First-principles data

Crystal & Space group & Theory & Bulk modulus B [GPa] \\
\hline
tetragonal intermetallic TiPtNiZn & I-4m2 & MACE-MPA-0 (machine-learned potential) & 179 \\
monoclinic NaAgF2 (sodium silver fluoride) & P21/m & DFT (PBEsol) & 63 \\
rhombohedral HgCuSTe & R3m & MACE-MPA-0 (machine-learned potential) & 43 \\
monoclinic Ti2Nb4N3 (titanium niobium nitride) & Cm & PET-OMAD-S (machine-learned potential) & 217 \\
tetragonal Cs4TlCl5 (cesium thallium chloride) & I4 & DFT (PBEsol) & 15 \\
orthorhombic Hg3Zn2Se5 (mercury zinc selenide) & Imm2 & Stillinger-Weber (force field) & 57 \\
tetragonal intermetallic Mg2CuAu4 & I4/mmm & PET-OMat-S (machine-learned potential) & 94 \\
rhombohedral Cr2CP2 & R-3m & HSE06+D3(BJ) & 256 \\
rhombohedral MgHg4Te5 (magnesium mercury telluride) & R3m & DFT (PBEsol) & 41 \\
VNbRh6 & P4/mmm & DFT (PBEsol) & 285 \\
cubic intermetallic CaMgLa2 & Fm-3m & BLYP & 28 \\
BaCaZnIn & F-43m & DFT (PBEsol) & 31 \\
ScVN2 & R-3m & DFT (PBEsol) & 275 \\
BaCa3Se4 & P63/mmc & MACE-MPA-0 (machine-learned potential) & 46 \\
hexagonal Ba2Zn2SiGe & P-6m2 & hybrid DFT (HSE06) & 45 \\
rhombohedral ScBi2InO6 (scandium bismuth indium oxide) & R3 & DFT (PBEsol) & 106 \\
rhombohedral NaICl6 & R-3 & hybrid DFT (HSE06) & 8 \\
tetragonal Ca3PIBr2 & P4/mmm & SevenNet-0 (machine-learned potential) & 41 \\
monoclinic CdHg2S2Se & C2 & PET-OMat-S+D3(BJ) (machine-learned potential) & 31 \\
tetragonal intermetallic TiRh2Ni & P4/mmm & SevenNet-l3i5 (machine-learned potential) & 210 \\
cubic intermetallic CoAl2 & Fm-3m & SevenNet-l3i5 (machine-learned potential) & 104 \\
CaAg3Si2 & P6/mmm & DFT (PBEsol) & 85 \\
monoclinic MgCd3SeTe2S & Pm & DFT (LDA) & 50 \\
L12 TiNi3 & Pm-3m & DFT (r2SCAN) & 211 \\